First-principles data

crystal	space group	case	theory	remark	result
Hf$_2$ZrCN$_2$	#164	-	PET-OMat-S (machine-learned potential)	-	bulk modulus 240 GPa
Ti$_2$CN	#141	substitutional arsenic impurity at the nitrogen site, site fraction 1/8	LAK	doubtful: it includes the strain energy of another functional's geometry	substitution energy 5.5 eV
ZrGa2-type TiAl$_2$	-	(010) surface, 6.0 Å thick film	LDA	-	density of states within about 0.2 eV of the Fermi level 0.420 states/eV per atom
SnO	#31	neutral hydrogen interstitial, +2.4% biaxial strain in the (010) plane, 32-atom supercell	rVV10	-	net spin moment of the cell 0.998 μB; largest spin moment on one atom 0.059 μB
low-temperature LaIr$_2$Si$_2$	-	-	vdW-DF-cx	doubtful: it includes the strain energy of another functional's geometry	energy of formation -1.0 eV per atom
Ni$_2$Cu$_5$	#166	(11$\bar{2}$0) surface, 3.8 Å thick film	PBE	-	density of states within about 0.2 eV of the Fermi level 0.678 states/eV per atom; spin polarisation near the Fermi level -45.94 %; largest spin moment on one atom 0.608 μB
ordered Ta$_{0.25}$Nb$_{0.75}$As$_{0.5}$P$_{0.5}$	#25	substitutional sulfur impurity at the phosphorus site (next to 6 Nb), 12.5% S-doped	r2SCAN	-	density of states within about 0.4 eV of the Fermi level 0.253 states/eV per atom
NbWS$_2$Se$_2$	#156	substitutional phosphorus impurity at the selenium site (next to 3 Nb), site fraction 1/8	PBE	-	density of states within about 0.4 eV of the Fermi level 0.409 states/eV per atom
TaMoS$_2$Se$_2$	#187	substitutional chlorine impurity at the sulfur site, site fraction 1/8	LDA	doubtful: it includes the strain energy of another functional's geometry	substitution energy -0.8 eV
ordered CdSe$_{0.5}$Te$_{0.5}$	#160	(11$\bar{2}$0) surface, 8.9 Å thick film	PBE+D3	-	electron affinity 4.0 eV
GeSiN$_2$O	#8	neutral oxygen vacancy defect (next to 2 Si), 30-atom supercell	PBE	-	mean outward shift of the defect site's first shell of neighbours -0.228 Å; largest shift of a host atom 0.235 Å
ordered In$_{0.3}$Ga$_{0.5}$Al$_{0.2}$As	#6	-	PBE	-	volume 25 Å³ per atom